First-principles data

According to DFT-r2SCAN, LaBiO3 (space group Pnma) has a √⟨u²⟩ per Cartesian component for La at 298 K of 0.084 Å, a √⟨u²⟩ per Cartesian component for Bi at 298 K of 0.091 Å and a √⟨u²⟩ per Cartesian component for O at 298 K of 0.114 Å.
According to HSE06+SOC, holes in TlHP2O7 (space group P21/c) (remark: The holes are so heavy that they may hop rather than move in bands, which the calculation assumes) has a thermopower S with 1e+18 carriers/cm³ at 900 K of 807 μV/K, a thermopower S with 1e+19 carriers/cm³ at 900 K of 609 μV/K, a thermopower S with 1e+20 carriers/cm³ at 900 K of 410 μV/K and a thermopower S with 1e+21 carriers/cm³ at 900 K of 209 μV/K.
According to r2SCAN+SOC, mobile electrons in KAlF4 (space group P4/mmm) has a thermopower S with 1e+18 carriers/cm³ at 900 K of -560 μV/K, a thermopower S with 1e+19 carriers/cm³ at 900 K of -363 μV/K and a thermopower S with 1e+20 carriers/cm³ at 900 K of -177 μV/K.
At the r2SCAN+SOC level, mobile holes (h⁺) in SnO(SO4) (space group C2/c) (remark: The holes are so heavy that they may hop rather than move in bands, which the calculation assumes) shows a thermopower S with 1e+18 carriers/cm³ at 600 K of 815 μV/K, a thermopower S with 1e+19 carriers/cm³ at 600 K of 617 μV/K, a thermopower S with 1e+20 carriers/cm³ at 600 K of 418 μV/K and a thermopower S with 1e+21 carriers/cm³ at 600 K of 215 μV/K.
According to r2SCAN and r2SCAN+rVV10, BiCuO2 (space group P21/m) has a high-frequency dielectric constant of 6.65, an ε0 − ε∞ of 18.7, an optical index n of 2.58, an optical birefringence of 0.291, a reflectivity below the band gap of 0.195 and an electronic polarizability of 9.80 Å³ per formula unit.
At the DFT-r2SCAN level, ThFeAsN (space group P4/nmm) (at 300 K) shows a κL of 14 W m-1 K-1, a kL (no isotope scattering) of 14 W m-1 K-1, a lattice thermal conductivity at a crystallite size of 100 nm of 8.6 W m-1 K-1, a phonon thermal diffusivity of 7.2 mm²/s, a CV/V of 2.01 MJ/(m³ K) and a heat-capacity-weighted anharmonic linewidth (% of frequency) of 0.84.
According to r2SCAN+SOC, mobile holes (h⁺) in Ag2SnTeS2 (space group Cmc21) (remark: The undoped crystal's own electrons and holes change the coefficient by 10 μV/K or more up to 10¹⁸ per cm³ at 600 K and up to 10¹⁹ at 900 K, and the second set's often at heavier doping and lower temperature too. Those values, of which some even have their sign reversed, hang on the gap, and on giving electrons and holes the same relaxation time. r2SCAN usually makes a gap too narrow. HSE06 gives these bands a gap of 1.06 eV) has a peak thermoelectric power factor per relaxation time at 300 K of 11 ×10¹⁰ W/(m K² s), a peak thermoelectric power factor per relaxation time at 600 K of 28 ×10¹⁰ W/(m K² s) and a peak thermoelectric power factor per relaxation time at 900 K of 42 ×10¹⁰ W/(m K² s).
According to r2SCAN+U+rVV10, Rb3W2Cl9 (space group P63/mmc) has a √⟨u²⟩ per Cartesian component for Rb at 0 K of 0.059 Å, a √⟨u²⟩ per Cartesian component for W at 0 K of 0.037 Å and a √⟨u²⟩ per Cartesian component for Cl at 0 K of 0.063 Å.
At the r2SCAN+U and HSE06 level, Ba2YCoO5 (space group P21/c) shows a static dielectric constant κ of 20.8.
According to DFT-r2SCAN, L12 FePt3 (space group Pm-3m) (at 300 K) has a median mean free path of heat-carrying phonons of 14 nm, a median phonon group velocity (heat-carrying modes) of 1.9 km/s and a median lifetime of heat-carrying phonons of 6.2 ps.
According to r2SCAN+rVV10, MnSbSe2Br (space group Pnma) has an average on-site force constant of Mn of 66 N/m, an average on-site force constant of Sb of 104 N/m, an average on-site force constant of Se of 99 N/m and an average on-site force constant of Br of 56 N/m.
According to HSE06+SOC, mobile electrons in Na(H3PO4)(HSO4) (space group P21) has a thermopower S with 1e+18 carriers/cm³ at 600 K of -500 μV/K, a thermopower S with 1e+19 carriers/cm³ at 600 K of -304 μV/K and a thermopower S with 1e+20 carriers/cm³ at 600 K of -128 μV/K.